Computed values

formula; space group; theory; result
Mg2Zn3S2Se3; #160; DFT-PBEsol; volume 22.4 Å³ per atom
VO2; Fm-3m; DFT-PBEsol; minimum optical phonon frequency ω_min at the Γ point (imaginary modes negative) -70.12 cm⁻¹
IrCu2; #164; DFT-HSE06; minimum optical phonon frequency ω_min at the Γ point (imaginary modes negative) 87.39 cm⁻¹
LiSrN; #131; DFT (LDA); ΔH_f -0.95 eV atom⁻¹